Computed values

[r2SCAN+rVV10//rev-vdW-DF2] reaction Rh(acac)(cod)* + O* → Rh(cyclo[CH2CH2CHCHCH2CHCHCH])(acac)* + OH* on Rh(100), acac: acetylacetonate, cod: 1,5-cyclooctadiene (remark: the same calculation in rev-vdW-DF2 missed its lab check): activation barrier with respect to the separately adsorbed reactants = 1.42 eV
[rev-vdW-DF2] reaction Ir(C2H4)2(acac)* + O* → Ir(C2H4)2* + CH3C(O)2CHC(CH3)O* on Ir(111) precovered with 7.4 O per nm², 1.61 nm² cell, acac: acetylacetonate (remark: this method missed its lab check on clean surfaces' barriers; only an estimate, as no saddle converged): activation barrier with respect to the separately adsorbed reactants = 2.28 eV